formula	space group	theory	S-wave velocity of the polycrystalline material [km/s]	elastic-constant Debye temperature TD [K]
SrMg2In3Pd2	Cm	SevenNet-0 (machine-learned potential)	1.548	181.7